Benchmark for AgZnAs (F-43m)

### Lattice constant a
| source | value | notes |
|---|---|---|
| DFT-PBEsol | 6.104 Å | calculated |
| expt. | 5.9 Å | C1 |
| expt. | 5.912 Å | cubic fluorite-like |